{"compound": "monoclinic TaW4Mo", "space_group": "P2_1/m, No. 11", "system": "Sc substitutional on Ta, on 1 of 4 sublattice sites", "method": "rev-vdW-DF2", "density of states within about 0.4 eV of the Fermi energy [states/eV per atom]": 0.464}
{"compound": "tetragonal La2CuZn4Al3", "space_group": "P-4m2, No. 115", "system": "Cd substitutional on Al (4-fold site), Cd doping level: 16.7%", "method": "PBEsol", "density of states within about 0.4 eV of the Fermi energy [states/eV per atom]": 0.521}
{"compound": "HfTiNi4", "space_group": "F-43m", "system": "neutral Ni vacancy, 24-atom cell", "method": "HSE06", "density of states within about 0.4 eV of the Fermi energy [states/eV per atom]": 0.590}
{"compound": "monoclinic Mn4CrO8", "space_group": "C2/m, No. 12", "system": "Ni substitutional on Mn (site 2 of 3), on 1 of 8 sublattice sites", "method": "r2SCAN+rVV10", "remark": "not the ground state", "density of states within about 0.4 eV of the Fermi energy [states/eV per atom]": 0.138, "spin polarization near the Fermi level [%]": 20.51, "cell spin magnetic moment [μ_B]": 33, "maximum local spin moment [μ_B]": 4.121}
{"compound": "Zr2InN MAX phase", "system": "P substitutional on N, P doping level: 25%", "method": "TPSS", "density of states within about 0.4 eV of the Fermi energy [states/eV per atom]": 0.431}
{"compound": "monoclinic TiNi3Si4", "space_group": "Pm, No. 6", "system": "neutral missing Si atom (site 4 of 4), 32 atoms per supercell", "method": "PBEsol", "density of states within about 0.4 eV of the Fermi energy [states/eV per atom]": 0.562}
{"compound": "PtAg3", "space_group": "Pm-3m", "system": "Mo substituting for Pt, 25% Mo", "method": "PBEsol", "density of states within about 0.4 eV of the Fermi energy [states/eV per atom]": 0.501, "spin polarization near the Fermi level [%]": 7.98, "cell spin magnetic moment [μ_B]": 3.373, "maximum local spin moment [μ_B]": 2.414}
{"compound": "hexagonal HfTe2", "space_group": "P6_3mc, No. 186", "system": "neutral native Hf interstitial, 24 atoms per supercell", "method": "r2SCAN+rVV10", "density of states within about 0.4 eV of the Fermi energy [states/eV per atom]": 0.414}
{"compound": "tetragonal Sc2Rh4InAl", "space_group": "P4/mmm, No. 123", "method": "HISS", "density of states within about 0.4 eV of the Fermi energy [states/eV per atom]": 0.149}
{"compound": "monoclinic Fe4Co3Ni3", "space_group": "Pm, No. 6", "system": "neutral missing Fe atom (next to 2 Co, 6 Fe and 4 Ni), 40 atoms per supercell", "method": "r²SCAN", "density of states within about 0.4 eV of the Fermi energy [states/eV per atom]": 0.827, "spin polarization near the Fermi level [%]": -68.48, "cell spin magnetic moment [μ_B]": 72.49, "maximum local spin moment [μ_B]": 3.070}
{"compound": "monoclinic TaNb5As2P4", "space_group": "Cm, No. 8", "system": "neutral missing As atom (site 2 of 2), 36 atoms per supercell", "method": "r²SCAN", "density of states within about 0.4 eV of the Fermi energy [states/eV per atom]": 0.336}
{"compound": "orthorhombic CoNiSnSb", "space_group": "Pmma, No. 51", "method": "PBEsol+SOC", "density of states within about 0.4 eV of the Fermi energy [states/eV per atom]": 0.689}